Simulation summary

formula & symmetry & system & method & result \\
\hline
SrSnO3 & Imma & As substituting for Sn, 1 in 6 & r2SCAN meta-GGA & a-axis length 5.697 Å; lattice parameter b 8.029 Å; c 5.737 Å; mean dopant-site bond length (CN = 6) 1.953 Å; volume change per atom -1.075 % \\
Au1 In2 Pd1 & P$\bar{3}$m1 & - & BEEF-vdW & density of states within about 0.2 eV of the Fermi energy 0.438 states/eV per atom; ⟨v$_F$⟩ 8.872 10⁵ m/s \\
Fe4 Ni3 & P$\bar{1}$ & neutral vacancy on the Ni sublattice (site 2 of 3), 28 atoms/cell & optB88-vdW & density of states within about 0.4 eV of the Fermi energy 0.953 states/eV per atom; spin polarization near the Fermi level -43.90 %; cell spin magnetic moment 48.57 μ_B; maximum atom-resolved spin moment 2.687 μ_B \\
(0001)-oriented hexagonal YH$_3$O$_3$ surface & - & 8.7 Å thick layer & TASK & ionisation energy 5.52 eV \\